Calculated properties

Q: What does LDA give for intermetallic Zr₂Al₃ [Fdd2, orthorhombic] (biaxially strained by -3% in the (001) plane)?
A: The density of states within about 0.2 eV of the Fermi energy is 0.564 states/eV per atom.

Task: estimate the vdW-DF3-opt2 result for the ruthenium germanide RuGe [P6₃/mmc, hexagonal] (initial structure: NiAs type).
Answer: density of states within about 0.2 eV of the Fermi energy 0.572 states/eV per atom

Q: What does MS1 give for intermetallic Ti₂Cd [P6₃/mmc, hexagonal]?
A: The density of states within about 0.2 eV of the Fermi energy is 0.538 states/eV per atom, the spin polarisation near the Fermi level is 26.50 % and the max. atomic spin moment m_s is 1.141 μB.

Task: estimate the PBEsol result for the lanthanum lutetium phosphide LaLuP₂ [P4/mmm, tetragonal].
Answer: density of states within about 0.2 eV of the Fermi energy 0.111 states/eV per atom, polycrystalline shear modulus in the Voigt-Reuss-Hill approximation 54.46 GPa, Young's modulus E in the Hill approximation 134.0 GPa, elastic modulus C11 150.0 GPa, elastic modulus C12 73.61 GPa and elastic modulus C13 24.32 GPa

Task: estimate the PBEsol result for cubic Laves phase YCo₂.
Answer: density of states within about 0.2 eV of the Fermi energy 1.301 states/eV per atom, spin polarisation near the Fermi level -46.63 % and max. atomic spin moment m_s 1.042 μB

Q: What does vdW-DF-C09 give for CaIr2In2 [I4/mmm] (+1% uniaxial strain along [001])?
A: The density of states within about 0.2 eV of the Fermi energy is 0.462 states/eV per atom, the energy difference ΔE with respect to the unstrained lattice is 0.490 meV per atom and the uniaxial stress σ (positive in tension) is 0.820 GPa.

Q: What does MS2 give for intermetallic PtRu [R3̄m, rhombohedral]?
A: The density of states within about 0.2 eV of the Fermi energy is 1.371 states/eV per atom and the average band velocity magnitude at E_F is 4.346 10⁵ m/s.

Q: What does LDA give for intermetallic Ir₅CoAl₄ [P4/mmm, tetragonal]?
A: The density of states within about 0.2 eV of the Fermi energy is 0.538 states/eV per atom, the spin polarisation near the Fermi level is -59.32 % and the max. atomic spin moment m_s is 1.856 μB.

Task: estimate the LDA result for Sr2HfRhO6 [Fm-3m] (at 10 GPa).
Answer: density of states within about 0.2 eV of the Fermi energy 0.467 states/eV per atom

Task: estimate the PBEsol result for intermetallic InMnRh₂ [P4/mmm, tetragonal].
Answer: density of states within about 0.2 eV of the Fermi energy 0.602 states/eV per atom, average band velocity magnitude at E_F 2.968 10⁵ m/s, spin polarisation near the Fermi level 46.57 %, max. atomic spin moment m_s 3.654 μB, MAE per atom (> 0 for easy axis) 0.018 meV per atom and magnetocrystalline anisotropy constant K (K > 0 for an easy axis) 0.194 MJ/m³

Task: estimate the LAK result for intermetallic Ag₃Sn [Fm3̄m, cubic] (at the lattice parameters of Pd₃Sn).
Answer: density of states within about 0.2 eV of the Fermi energy 0.202 states/eV per atom and average band velocity magnitude at E_F 13.49 10⁵ m/s

Task: estimate the optPBE-vdW result for VRu3 [I4/mmm].
Answer: density of states within about 0.2 eV of the Fermi energy 1.165 states/eV per atom and average band velocity magnitude at E_F 4.090 10⁵ m/s